DFT results

orthorhombic SrPdIn (Pnma) | vdW-DF-cx (remark: doubtful: it includes the strain energy of another functional's geometry) | E_f: -0.71 eV atom⁻¹
hexagonal Pt2B (P6_3/mmc) | HSE (remark: doubtful: it includes the strain energy of another functional's geometry) | E_f: -0.27 eV atom⁻¹
monoclinic ordered SbSe0.5S1.5 (Cm) | TM (remark: doubtful: it includes the strain energy of another functional's geometry) | E_f: -0.30 eV atom⁻¹
tetragonal ordered Cs0.5K0.5HBr2 (I422) | SCAN | E_f: -1.24 eV atom⁻¹
monoclinic AsPTe3 (C2/m) | PBEsol+D3(BJ) (remark: doubtful: it includes the strain energy of another functional's geometry) | E_f: 0.13 eV atom⁻¹
trigonal LaYCu2Si2 (P-3m1) | PET-OMat-S (machine-learned potential) | E_f: -0.66 eV atom⁻¹
orthorhombic PdNiPtSi2 (Pmc2_1) | LDA (remark: doubtful: it includes the strain energy of another functional's geometry) | E_f: -0.54 eV atom⁻¹
monoclinic SnPtS3Se (Cm) | HSE06+D3(BJ) (remark: doubtful: it includes the strain energy of another functional's geometry) | E_f: -0.54 eV atom⁻¹
rhombohedral Ag2Hg6BiSbO12 (R-3) | r2SCAN+D3(BJ) (remark: doubtful: it includes the strain energy of another functional's geometry) | E_f: -0.66 eV atom⁻¹
cubic Y2RuCo (Fm-3m) | SevenNet-l3i5 (machine-learned potential) | E_f: -0.22 eV atom⁻¹
monoclinic HfTi2Te2Se4 (C2/c) | rev-vdW-DF2 | E_f: -1.04 eV atom⁻¹
tetragonal Ti4VGe3 (I4/mcm) | PET-OMat-S (machine-learned potential) | E_f: -0.65 eV atom⁻¹
monoclinic Sn3S3Se2Te (Cm), 2D sheet, 1-layer | MACE-MPA-0 (machine-learned potential) (remark: doubtful: it includes the strain energy of another functional's geometry) | E_f: -0.29 eV atom⁻¹
PdNb2S6 (C2/m) | r2SCAN+D3(BJ) | E_f: -1.03 eV atom⁻¹
SrAgIn (P-62m) | GGA-PBEsol | E_f: -0.39 eV atom⁻¹
Th2NSbO (I-4m2) | GGA-PBEsol | E_f: -2.26 eV atom⁻¹
Sn2GeS2Se4 (C2/m) | r2SCAN+D3(BJ)-ATM | E_f: -0.38 eV atom⁻¹
In7AlP8 (Fmm2) | HSE | E_f: -0.38 eV atom⁻¹
monoclinic FrAgSnCl2F4 (C2) | GGA-PBEsol | E_f: -1.91 eV atom⁻¹
tetragonal barium molybdate | WC (remark: doubtful: it includes the strain energy of another functional's geometry) | E_f: -2.59 eV atom⁻¹; vs lab value: formation enthalpy -1548 kJ/mol
CrSi2 (Fddd) | LAK (remark: doubtful: it includes the strain energy of another functional's geometry) | E_f: -0.02 eV atom⁻¹; vs lab value: CrSi2 (P6222): formation enthalpy -23.1 kcal/mol, or -0.334 eV/atom (298 K)
Ba6S5 (C2/m) | LAK (remark: doubtful: it includes the strain energy of another functional's geometry) | E_f: -2.20 eV atom⁻¹
Hf2Se3 (C2/c) | r²SCAN | E_f: -1.38 eV atom⁻¹
tetragonal K2MnI5 (I4mm) | TM (remark: doubtful: it includes the strain energy of another functional's geometry) | E_f: -1.11 eV atom⁻¹